Computed values

formula	symmetry	theory	Y 4d orbital occupancy per atom	mean energy of the filled yttrium 4d states measured from the Fermi level [eV]	Sn 5s orbital occupancy per atom	mean energy of the filled tin 5s states measured from the Fermi level [eV]	Sn 5p orbital occupancy per atom	mean energy of the filled tin 5p states measured from the Fermi level [eV]
monoclinic Sr2Y3Sn4	No. 14	r²SCAN	2.0	-2.06	1.5	-7.44	3.4	-2.04